{"compound": "HfB2", "space_group": "P6/mmm", "system": "H migration by the interstitial mechanism, no tunneling, in the slowest direction, along [001]", "method": "PBEsol + harmonic transition-state theory on rescaled r²SCAN geometries and vibrations", "remark": "not checked against measurements", "common logarithm of the diffusion constant in m² s⁻¹ at 100 °C": -23.6, "common logarithm of the diffusion constant in m² s⁻¹ at 400 °C": -15.6, "common logarithm of the diffusion constant in m² s⁻¹ at 800 °C": -11.9, "diffusion Ea (local Arrhenius slope, 400 °C) [eV]": 1.33, "base-10 logarithm of the Arrhenius prefactor for diffusion in m²/s at 400 °C": -5.7}
{"compound": "TiSi₂", "space_group": "Cmcm", "system": "interstitial P (Pᵢ) diffusion, P sitting on an Si site, Si displaced, lowest-diffusivity direction, parallel to [010]", "method": "r²SCAN+rVV10 + harmonic transition-state theory on rescaled r²SCAN geometries and vibrations", "remark": "not checked against measurements; the lowest interstitial has a host atom off its site, which may take a high barrier to reach; in the undisturbed crystal it would dissolve less, bind to vacancies more strongly and perhaps move faster; one saddle of the network is mostly a move of host atoms, with an assumed prefactor; a lower path may have been missed; most of the impurity would be trapped at vacancies, so a measured diffusivity would be lower; reaching this path from the most stable site may cost more", "common logarithm of the diffusion constant in m² s⁻¹ at 100 °C": -26.5, "common logarithm of the diffusion constant in m² s⁻¹ at 400 °C": -17.7, "common logarithm of the diffusion constant in m² s⁻¹ at 800 °C": -13.7, "diffusion Ea (local Arrhenius slope, 400 °C) [eV]": 1.45, "base-10 logarithm of the Arrhenius prefactor for diffusion in m²/s at 400 °C": -6.8}
{"compound": "TaSi2", "space_group": "P6222", "system": "Cl migration by the interstitial mechanism, in the slowest direction, along [001]", "method": "PBEsol + harmonic transition-state theory on rescaled r²SCAN geometries and vibrations", "remark": "not checked against measurements; one saddle of the network is mostly a move of host atoms, with an assumed prefactor; most of the impurity would be trapped at vacancies, so a measured diffusivity would be lower", "common logarithm of the diffusion constant in m² s⁻¹ at 100 °C": -19.2, "common logarithm of the diffusion constant in m² s⁻¹ at 400 °C": -13.9, "common logarithm of the diffusion constant in m² s⁻¹ at 800 °C": -11.4, "diffusion Ea (local Arrhenius slope, 400 °C) [eV]": 0.88, "base-10 logarithm of the Arrhenius prefactor for diffusion in m²/s at 400 °C": -7.3}
{"compound": "TiAl₃", "space_group": "I4/mmm", "system": "interstitial Br (Brᵢ) diffusion, kick-out configuration with Br in place of Al at the energy minimum, transport in the fastest direction, lying within the (001) plane", "method": "r²SCAN+rVV10 + harmonic transition-state theory on rescaled r²SCAN geometries and vibrations", "remark": "not checked against measurements; one saddle of the network is mostly a move of host atoms, with an assumed prefactor; most of the impurity would be trapped at vacancies, so a measured diffusivity would be lower", "common logarithm of the diffusion constant in m² s⁻¹ at 100 °C": -23.1, "common logarithm of the diffusion constant in m² s⁻¹ at 400 °C": -16.2, "common logarithm of the diffusion constant in m² s⁻¹ at 800 °C": -12.9, "diffusion Ea (local Arrhenius slope, 400 °C) [eV]": 1.15, "base-10 logarithm of the Arrhenius prefactor for diffusion in m²/s at 400 °C": -7.6}
{"compound": "WC", "space_group": "P6̄m2", "system": "interstitial Cl (Clᵢ) diffusion, Cl on the C site with that C atom displaced, slowest direction (nearly isotropic)", "method": "r²SCAN + harmonic transition-state theory", "remark": "not checked against measurements; the small cell strains the interstitial, raising its energy; the small cell strains the saddle, raising its energy; a lower path may have been missed; most of the impurity would be trapped at vacancies, so a measured diffusivity would be lower", "common logarithm of the diffusion constant in m² s⁻¹ at 100 °C": -73.0, "common logarithm of the diffusion constant in m² s⁻¹ at 400 °C": -43.5, "common logarithm of the diffusion constant in m² s⁻¹ at 800 °C": -29.8, "diffusion Ea (local Arrhenius slope, 400 °C) [eV]": 4.90, "base-10 logarithm of the Arrhenius prefactor for diffusion in m²/s at 400 °C": -6.8}
{"compound": "an extra Cl atom in amorphous Ir45Ta55", "system": "mean over cells, no tunneling", "method": "RPBE + harmonic transition-state theory on rescaled r²SCAN geometries and vibrations", "remark": "not checked against measurements; the glass itself settled at a site, which makes this unsure; a most stable site has a host atom moved to another place, and a lower one may have been missed; an unconverged hop may be higher; a site's energy may be too low, if the glass itself settled; for H in metallic glasses such barriers are mostly above the measured ones; a learned potential made the glass; may be off by several orders of magnitude", "decadic logarithm of the 25 °C diffusion constant in m²/s": -49.2, "decadic logarithm of the 100 °C diffusion constant in m²/s": -40.7, "decadic logarithm of the 400 °C diffusion constant in m²/s": -25.6}
{"compound": "RuSi", "space_group": "Pm-3m", "system": "Ar migration by the interstitial mechanism, at rest Ar takes a site of Si and pushes that atom out", "method": "PBEsol + harmonic transition-state theory on rescaled r²SCAN geometries and vibrations", "remark": "not checked against measurements; the small cell strains the interstitial, raising its energy; the small cell strains the saddle, raising its energy; most of the impurity would be trapped at vacancies, so a measured diffusivity would be lower", "common logarithm of the diffusion constant in m² s⁻¹ at 100 °C": -25.2, "common logarithm of the diffusion constant in m² s⁻¹ at 400 °C": -17.4, "common logarithm of the diffusion constant in m² s⁻¹ at 800 °C": -13.8, "diffusion Ea (local Arrhenius slope, 400 °C) [eV]": 1.29, "base-10 logarithm of the Arrhenius prefactor for diffusion in m²/s at 400 °C": -7.8}
{"compound": "Ni₃Al", "space_group": "Pm3̄m", "system": "interstitial S (Sᵢ) diffusion", "method": "r²SCAN + harmonic transition-state theory", "remark": "not checked against measurements; run without spin, though r2SCAN would give the crystal moments; most of the impurity would be trapped at vacancies, so a measured diffusivity would be lower", "common logarithm of the diffusion constant in m² s⁻¹ at 100 °C": -28.8, "common logarithm of the diffusion constant in m² s⁻¹ at 400 °C": -18.2, "common logarithm of the diffusion constant in m² s⁻¹ at 800 °C": -13.3, "diffusion Ea (local Arrhenius slope, 400 °C) [eV]": 1.76, "base-10 logarithm of the Arrhenius prefactor for diffusion in m²/s at 400 °C": -5.1}
{"compound": "Ta₂N", "space_group": "P3̄1m", "system": "interstitial Br (Brᵢ) diffusion, direction of maximum diffusivity, which lies in the (001) plane", "method": "r²SCAN + harmonic transition-state theory", "remark": "not checked against measurements; the lowest interstitial has a host atom off its site, which may take a high barrier to reach; in the undisturbed crystal it would dissolve less, bind to vacancies more strongly and perhaps move faster; the small cell strains the interstitial, raising its energy; the small cell strains the saddle, raising its energy; most of the impurity would be trapped at vacancies, so a measured diffusivity would be lower; reaching this path from the most stable site may cost more", "common logarithm of the diffusion constant in m² s⁻¹ at 100 °C": -16.4, "common logarithm of the diffusion constant in m² s⁻¹ at 400 °C": -12.5, "common logarithm of the diffusion constant in m² s⁻¹ at 800 °C": -10.6, "diffusion Ea (local Arrhenius slope, 400 °C) [eV]": 0.65, "base-10 logarithm of the Arrhenius prefactor for diffusion in m²/s at 400 °C": -7.6}
{"compound": "CoSi", "space_group": "P2₁3", "system": "interstitial I (Iᵢ) diffusion, stable configuration: substitutional I on the Si sublattice plus the ejected Si atom", "method": "RPBE + harmonic transition-state theory on rescaled r²SCAN geometries and vibrations", "remark": "not checked against measurements; the small cell strains the interstitial, raising its energy; the small cell strains the saddle, raising its energy; one saddle of the network is mostly a move of host atoms, with an assumed prefactor; most of the impurity would be trapped at vacancies, so a measured diffusivity would be lower", "common logarithm of the diffusion constant in m² s⁻¹ at 100 °C": -40.9, "common logarithm of the diffusion constant in m² s⁻¹ at 400 °C": -26.2, "common logarithm of the diffusion constant in m² s⁻¹ at 800 °C": -19.4, "diffusion Ea (local Arrhenius slope, 400 °C) [eV]": 2.44, "base-10 logarithm of the Arrhenius prefactor for diffusion in m²/s at 400 °C": -8.0}
{"compound": "RhSi", "space_group": "Pnma", "system": "interstitial Ar (Arᵢ) diffusion, in its stable configuration Ar displaces Si and occupies its site, along [010], where diffusion is fastest", "method": "RPBE + harmonic transition-state theory on rescaled r²SCAN geometries and vibrations", "remark": "not checked against measurements; the small cell strains the interstitial, raising its energy; the small cell strains the saddle, raising its energy; one saddle of the network is mostly a move of host atoms, with an assumed prefactor; a lower path may have been missed; most of the impurity would be trapped at vacancies, so a measured diffusivity would be lower", "common logarithm of the diffusion constant in m² s⁻¹ at 100 °C": -24.5, "common logarithm of the diffusion constant in m² s⁻¹ at 400 °C": -16.7, "common logarithm of the diffusion constant in m² s⁻¹ at 800 °C": -13.1, "diffusion Ea (local Arrhenius slope, 400 °C) [eV]": 1.29, "base-10 logarithm of the Arrhenius prefactor for diffusion in m²/s at 400 °C": -7.0}
{"compound": "Ni₂Si", "space_group": "Pnma", "system": "interstitial Br (Brᵢ) diffusion, in its stable configuration Br displaces Si and occupies its site, along [001], where diffusion is fastest", "method": "r²SCAN + harmonic transition-state theory", "remark": "not checked against measurements; the whole cell distorts with the interstitial, so it may depend much on the cell's size; the small cell strains the interstitial, raising its energy; the small cell strains the saddle, raising its energy; the whole cell distorts at a saddle, so it may depend much on the cell's size; one saddle of the network is mostly a move of host atoms, with an assumed prefactor; an unconverged hop may be higher; a lower path may have been missed; most of the impurity would be trapped at vacancies, so a measured diffusivity would be lower", "common logarithm of the diffusion constant in m² s⁻¹ at 100 °C": -19.4, "common logarithm of the diffusion constant in m² s⁻¹ at 400 °C": -13.8, "common logarithm of the diffusion constant in m² s⁻¹ at 800 °C": -11.4, "diffusion Ea (local Arrhenius slope, 400 °C) [eV]": 0.90, "base-10 logarithm of the Arrhenius prefactor for diffusion in m²/s at 400 °C": -7.1}
{"compound": "TiAlN2", "space_group": "I41/amd", "system": "Ar migration by the interstitial mechanism, at rest Ar takes a site of N and pushes that atom out, in the fastest direction, within the (001) plane", "method": "RPBE + harmonic transition-state theory on rescaled r²SCAN geometries and vibrations", "remark": "not checked against measurements; the small cell strains the interstitial, raising its energy; the small cell strains the saddle, raising its energy; most of the impurity would be trapped at vacancies, so a measured diffusivity would be lower", "common logarithm of the diffusion constant in m² s⁻¹ at 100 °C": -37.3, "common logarithm of the diffusion constant in m² s⁻¹ at 400 °C": -23.7, "common logarithm of the diffusion constant in m² s⁻¹ at 800 °C": -17.4, "diffusion Ea (local Arrhenius slope, 400 °C) [eV]": 2.27, "base-10 logarithm of the Arrhenius prefactor for diffusion in m²/s at 400 °C": -6.7}
{"compound": "Pd₂Si", "space_group": "P6̄2m", "system": "interstitial B (Bᵢ) diffusion, slowest diffusion direction, almost isotropic", "method": "PBEsol + harmonic transition-state theory on rescaled r²SCAN geometries and vibrations", "remark": "not checked against measurements", "common logarithm of the diffusion constant in m² s⁻¹ at 100 °C": -24.8, "common logarithm of the diffusion constant in m² s⁻¹ at 400 °C": -16.6, "common logarithm of the diffusion constant in m² s⁻¹ at 800 °C": -12.9, "diffusion Ea (local Arrhenius slope, 400 °C) [eV]": 1.35, "base-10 logarithm of the Arrhenius prefactor for diffusion in m²/s at 400 °C": -6.5}
{"compound": "Nb4N3", "space_group": "I4/mmm", "system": "H migration by the interstitial mechanism, no tunneling, in the slowest direction, along [001]", "method": "RPBE + harmonic transition-state theory on rescaled r²SCAN geometries and vibrations", "remark": "not checked against measurements; a lower path may have been missed", "common logarithm of the diffusion constant in m² s⁻¹ at 100 °C": -50.7, "common logarithm of the diffusion constant in m² s⁻¹ at 400 °C": -30.3, "common logarithm of the diffusion constant in m² s⁻¹ at 800 °C": -20.9, "diffusion Ea (local Arrhenius slope, 400 °C) [eV]": 3.38, "base-10 logarithm of the Arrhenius prefactor for diffusion in m²/s at 400 °C": -4.9}
{"compound": "RhAl", "space_group": "Pm3̄m", "system": "interstitial He (Heᵢ) diffusion", "method": "RPBE + harmonic transition-state theory on rescaled r²SCAN geometries and vibrations", "remark": "not checked against measurements; most of the impurity would be trapped at vacancies, so a measured diffusivity would be lower", "common logarithm of the diffusion constant in m² s⁻¹ at 100 °C": -11.4, "common logarithm of the diffusion constant in m² s⁻¹ at 400 °C": -9.0, "common logarithm of the diffusion constant in m² s⁻¹ at 800 °C": -8.0, "diffusion Ea (local Arrhenius slope, 400 °C) [eV]": 0.39, "base-10 logarithm of the Arrhenius prefactor for diffusion in m²/s at 400 °C": -6.1}